Computed values

low-cristobalite SiO₂(101) (single-silanol coverage: 4.9 nm⁻²), band of the Si-O stretch of OH bonded to Si (mixed with the bend of OH bonded to Si; motion of the slab's own bonds; 4 modes per cell) at the reacting site before the step O-H* + InMe3 → O-InMe2* + CH4, simulation cell of 1.6 nm²
functional: rev-vdW-DF2
d_avg of the bonds involved in the stretching mode: 1.644 Å